First-principles data

Pca2_1 ZrO2 (110) slab in vacuum (8 cation layers), c-axis polarization, 4 H2O added to each side of the slab, in-plane cell area 37 Å² by PBEsol on r2SCAN+rVV10 geometries (remark: not checked against measurements; some molecules are loosely bound and turn easily; sensitive to the arrangement of H) => magnitude of the difference between its faces' vacuum levels 0.00 eV
extra Al atom in amorphous SiO2 with one OH group per six Si, most stable site in each amorphous cell, cell-averaged by HSE06 on r2SCAN geometries (remark: not checked against measurements; the glass is a bond-switching model) => transition level above valence band (+3/+1) 1.84 eV
rutile phase of TiO2, (100) film strained 25% of the way to the lattice of WO2, space group Pnnm, the ideal rutile cell's axes by r2SCAN+rVV10 (remark: not checked against measurements) => lattice constant a 4.569 Å, lattice constant b 4.660 Å, lattice constant c 2.906 Å, volume per formula unit 30.93 Å³
polar orthorhombic (Pca21) HfO2 with Ti on 6.25% of the cation sites, coherently strained (001) film, 0% biaxial, disorder represented by one Hf30Ti2O64 quasirandom cell, single ferroelectric domain, 1-axis long, 3-axis parallel to the fluorite-referenced polarization by r2SCAN+rVV10 (remark: not checked against measurements) => piezoelectric constant e33 -1.57 C/m², piezoelectric constant e31 -2.19 C/m², piezoelectric constant e32 -1.76 C/m², piezoelectric constant e15 -0.38 C/m², piezoelectric constant e24 0.65 C/m²
gas-phase addition reaction of WOCl4 with SiH4 giving WH(SiH3O)Cl4 by ωB97M-V//ωB97X-D3(BJ) => Eckart tunneling factor at the highest transition state (100 °C) 1.1, Eckart tunneling factor at the highest transition state (200 °C) 1, Eckart tunneling factor at the highest transition state (300 °C) 1, Eckart tunneling factor at the highest transition state (400 °C) 1
silicon, point defect Cd_i, charge +1, spin 1/2, about Td symmetry, nucleus: Si with 4 Si at 2.34 to 2.35 Å, 4.88 Å from the atom with the most spin, mean of 4 alike by hybrid DFT (HSE06) (remark: this charge is never the stable one; probably depends on the cell's size; the isotropic part lacks core polarization) => isotropic ²⁹Si hyperfine coupling a -67.9 MHz, axial ²⁹Si hyperfine coupling b (A∥ = a + 2b) -4.41 MHz
the reaction CH3CCCCH* → CH2CCCCH* + H* on Mo(110) by RPBE//rev-vdW-DF2 (remark: not checked against measurements) => reaction energy (each species adsorbed separately) 0.15 eV
H/Cu(110) with 22.3 H atoms nm⁻² adsorbed on the originally clean surface, removal of one surface atom as Cu(g), in-plane supercell area: 0.72 nm2 by rev-vdW-DF2//r2SCAN+rVV10 (remark: not checked against measurements; an upper bound) => removal energy (at the easiest site found, with any ligands taken from the surface) 3.86 eV
amorphous InGaZnO4 cooled from the melt at 270 K/ps, Ga atom (bonded to 5 O at 1.84 to 2.11 Å), defect-free quenched configuration #4 by DFT (r2SCAN) (remark: such values missed their lab check; a learned potential made the glass) => quadrupole coupling C_Q of ⁷¹Ga -19.1 MHz, field-gradient asymmetry η 0.88
amorphous SiO2 after drying, with 1.4 free OH/nm² and exposed, strained Si centers, surface Si atom (bonded to 3 O, and to Cl of the adsorbate; 1.5 Å below the adsorbate-free surface's top heavy atom) beside reacted BCl3 (split into BCl2 (on O) and Cl (on Si)), adsorbed at an areal density of 0.69/nm² by HSE06 ΔSCF on r2SCAN+rVV10 geometries (remark: its lab check passed, but had no case like this; one small patch, and a learned potential made the glass; the surface is metastable, as it has a lower form; other products may be lower) => core-level Si 2p3/2 binding energy (from the vacuum level of the adsorbate-free surface, calibrated to one measured line) 109.22 eV, core-level Si 2p3/2 binding-energy shift (relative to the substrate's own line) 0.37 eV
intermediate in the gas-phase ligand metathesis Co(CH2CHCH2)(CO)3 + AlCl3 → CoCl(CO)3 + Al(CH2CHCH2)Cl2, singlet state, after bond formation but before bond cleavage by ωB97X-D3(BJ) => Co-C distance (bond that the reaction breaks) 2.12 Å, Co-C Mayer bond order (bond that the reaction breaks) 0.85, Al-Cl distance (bond that the reaction breaks) 2.19 Å, Al-Cl Mayer bond order (bond that the reaction breaks) 0.85, Co-Cl distance (bond that the reaction forms) 2.42 Å, Co-Cl Mayer bond order (bond that the reaction forms) 0.42
gaseous C2H5I⁺, doublet, cation of: iodoethane by ωB97X-D3(BJ) => zero-point energy 1.756 eV, lowest harmonic wavenumber 227 cm-1, highest harmonic wavenumber 3182 cm-1
bare Ru(0001) surface, reaction WF6 → WF5* + F* (dissociative adsorption), 1.01 nm² simulation cell by r2SCAN+rVV10 (remark: the saddle covers only a later part of the step) => W-F distance at the transition state (a bond that the reaction breaks) 2.36 Å, lower bound on the transition state's imaginary frequency 27 cm-1
Cl/Pt(110) with 4.6 Cl atoms nm⁻² adsorbed on the originally clean surface, reaction HCl(g) → Cl(surface) + 1/2 H2(g), in-plane supercell area: 0.87 nm2 by RPBE//r2SCAN+rVV10 (remark: r2SCAN+rVV10 missed its lab check; its electronic state is in doubt; r2SCAN+rVV10's magnetism here may be an artefact) => mean reaction energy (from zero up to this coverage) -0.66 eV
wurtzite GaN, (0001) film at 0% biaxial strain by r2SCAN+rVV10 => density 6.149 g/cm³, effective polar phonon frequency (perpendicular to c) 557 cm-1, effective polar phonon frequency (along c) 534 cm-1
reaction TiHF3(g) + e⁻ → TiHF2⁺(g) + F(g) + 2e⁻ by B2GP-PLYP-D3(BJ)//ωB97X-D3(BJ) (remark: not checked against measurements) => thermochemical threshold energy at 0 K 14.93 eV